First-principles data

According to WC, PbVO2H (P4/mmm) (remark: not the ground state) has an electronic DOS in a window of about ±0.2 eV centered on the Fermi energy of 0.491 states/eV per atom, a spin polarization near the Fermi level of 64.12 % and a max. atomic spin moment m_s of 1.362 Bohr magnetons. According to HSE06, Ti2NP (R3m, rhombohedral) has an electronic DOS in a window of about ±0.2 eV centered on the Fermi energy of 0.100 states/eV per atom. At the MS1 level, HfTaNi6 (P-6m2, hexagonal) shows an electronic DOS in a window of about ±0.2 eV centered on the Fermi energy of 0.449 states/eV per atom. At the optB86b-vdW level, Y2PdAg (Fm-3m, cubic) shows an electronic DOS in a window of about ±0.2 eV centered on the Fermi energy of 0.729 states/eV per atom and an average electron speed at the Fermi level of 5.128 10⁵ m/s. According to LDA, Hf2RuNi (P4/mmm, tetragonal) (on the lattice of Hf2RuRh) has an electronic DOS in a window of about ±0.2 eV centered on the Fermi energy of 0.703 states/eV per atom and an average electron speed at the Fermi level of 3.925 10⁵ m/s. At the LDA level, ZnNiP (I4/mmm, tetragonal) shows an electronic DOS in a window of about ±0.2 eV centered on the Fermi energy of 0.229 states/eV per atom. According to HSE06, Nb3Mo3Al2 (R32, rhombohedral) has an electronic DOS in a window of about ±0.2 eV centered on the Fermi energy of 0.731 states/eV per atom. According to LDA, MgSnTe2 (R-3m) (at 0.5 GPa) has an electronic DOS in a window of about ±0.2 eV centered on the Fermi energy of 0.040 states/eV per atom. At the WC level, WMoO4 (Imm2, orthorhombic) shows an electronic DOS in a window of about ±0.2 eV centered on the Fermi energy of 0.466 states/eV per atom. According to HSE06, PdSnSe2 (R-3m, rhombohedral) has an electronic DOS in a window of about ±0.2 eV centered on the Fermi energy of 0.489 states/eV per atom and an average electron speed at the Fermi level of 8.024 10⁵ m/s. At the PBEsol level, Ti4C3 (Cmmm) shows an electronic DOS in a window of about ±0.2 eV centered on the Fermi energy of 0.427 states/eV per atom. According to SG4, ScMoC2 (P63/mmc) has an electronic DOS in a window of about ±0.2 eV centered on the Fermi energy of 0.619 states/eV per atom.